DFT-r2SCAN gives orthorhombic AuScSi [Pnma] a product of resistivity and electron mean free path along the least favourable axis of 114 ×10⁻¹⁶ Ω m².
DFT-r2SCAN predicts that hexagonal PtSb₃Zr₅ [P6₃/mcm] has a product of resistivity and electron mean free path along the least favourable axis of 41.8 ×10⁻¹⁶ Ω m².
DFT-r2SCAN gives rhombohedral Ge₂PdSr [R3̄m] a product of resistivity and electron mean free path along the least favourable axis of 33.7 ×10⁻¹⁶ Ω m².
DFT-r2SCAN gives monoclinic Hf₃Pd₄Sc [Pm] a product of resistivity and electron mean free path along the least favourable axis of 22.6 ×10⁻¹⁶ Ω m².
DFT-r2SCAN predicts that orthorhombic C₂Hf₃N [Immm] has a product of resistivity and electron mean free path along the least favourable axis of 14.9 ×10⁻¹⁶ Ω m².
DFT-r2SCAN predicts that Na3Cd2PdO6 [C2/m] has a product of resistivity and electron mean free path along the least favourable axis of 56.3 ×10⁻¹⁶ Ω m² and a current spin polarisation P of -100 %.
DFT-r2SCAN predicts that monoclinic Ni₄RhW [C2/m] has a product of resistivity and electron mean free path along the least favourable axis of 12.3 ×10⁻¹⁶ Ω m² and a current spin polarisation P of 6 %.
DFT-r2SCAN predicts that CuAgAu4 [Cmmm] has a product of resistivity and electron mean free path along the least favourable axis of 10.1 ×10⁻¹⁶ Ω m².